Simulation summary

Si(111), with one CH3 on each top Si atom, recoil ejection of CH3 from the surface, COM kick to CH3 along the outward normal, E_recoil = 3.687 eV, 1 C-Si bond to slab, group's C at depth 0.40 Å from topmost atom, A_cell = 1.15 nm², T = 0 K, one run | r²SCAN molecular dynamics | upward displacement of the CH3 after 8.21 fs 0.530 angstrom | upward displacement of the CH3 after 18.71 fs 1.05 angstrom | upward displacement of the CH3 after 32.21 fs 1.52 angstrom | upward displacement of the CH3 after 51.71 fs 2.02 angstrom | upward displacement of the CH3 after 77.21 fs 2.51 angstrom